| compound | system | theory | remark | result |
|---|---|---|---|---|
| C_Si defect near the polar-face SiO₂/4H-SiC interface | SiO₂/4H-SiC interface #2 (C-face, (000-1)), 1.3 Å on the amorphous SiO₂ side, bonded to 4 O | HSE | one site in one model | total spin magnetisation in charge state +1 1 Bohr magnetons; C–O bond length, the shortest bond of the C atom, in charge state +1 1.276 Å; IAO charge on the carbon atom (q = +1) 0.76 e; highest Hirshfeld atomic spin density, on O, q = +1 0.68 Bohr magnetons |
| defect complex of an oxygen vacancy and an added nitrogen atom near the a-SiO₂/a-InGaZnO₄ heterointerface | 2.2 Å from interface 2 on the amorphous InGaZnO₄ side | HSE | one site in one model | total spin magnetisation in charge state -1 0.00 Bohr magnetons; N–Ga bond length, the shortest bond of the N atom, in charge state -1 1.860 Å; IAO charge on the nitrogen atom (q = -1) -1.33 e |
| N-vacancy–2H complex near the interface of a Si₃N₄ overlayer on the polar GaN faces | interface 1 between GaN (Ga face, (0001)) and amorphous Si₃N₄, 5.1 Å into the Si₃N₄ | HSE | one site in one model; the passivant doesn't stay bonded at the defect | total spin magnetisation in charge state +3 0.00 Bohr magnetons |
| S substituting for O near the interface of amorphous Al₂O₃ on single-layer MoS₂ | site in the amorphous Al₂O₃ film, 6.6 Å off interface 1, CN = 3 (Al) | HSE06+D3(BJ) | one site in one model | total spin magnetisation in charge state +2 0.00 Bohr magnetons; S–O bond length, the shortest bond of the S atom, in charge state +2 1.628 Å; IAO charge on the sulfur atom (q = +2) 0.29 e |
| near-interfacial O vacancy in the Al₂O₃/GaAs(001) heterostructure (Ga-terminated substrate) | 0.1 Å into the amorphous Al2O3 from interface 2, the lower cation-terminated (001) face of GaAs against Al2O3, at a site bonded to 1 Al + 2 Ga | HSE | one site in one model | total spin magnetisation in charge state -1 1 Bohr magnetons; closest Al···Ga approach across the vacancy at charge state -1 2.48 Å; highest Hirshfeld atomic spin density, on Ga, q = -1 0.32 Bohr magnetons |
| interstitial Ga near the a-HfO₂/a-InGaZn₄O₇ interface | 0.1 Å deep in the amorphous HfO₂ measured from interface #2, number of O bonds 5 for charge +3 e and 5 for charge +1 e | HSE | one site in one model | total spin magnetisation in charge state +1 0.00 Bohr magnetons; Ga–O bond length, the shortest bond of the Ga atom, in charge state +1 1.882 Å; IAO charge on the gallium atom (q = +1) 1.00 e |
| an O vacancy near the interface of GeO2 on Ge(111) | 2.3 Å into the amorphous GeO2 from interface 1, at a site bonded to 2 Ge | HSE | one site in one model | total spin magnetisation in charge state +1 1 Bohr magnetons; d_min(Ge–Ge) across the vacancy, q = +1 3.18 Å; highest Hirshfeld atomic spin density, on Ge, q = +1 0.28 Bohr magnetons |
| P on In's site near the interface of pseudomorphic In0.5Ga0.5As on InP(001) | 3.8 Å into the InP from interface 1, at a site bonded to 4 P | HSE | one site in one model | total spin magnetisation in charge state +2 0.00 Bohr magnetons; nearest-neighbor distance of the P atom, to P, charge state +2 2.253 Å; IAO charge on the phosphorus atom (q = +2) 0.47 e |